Simulation summary

TiPdP (P-62m) was studied in r2SCAN meta-GGA, where its average volume per atom equals 14.4 Å3/atom.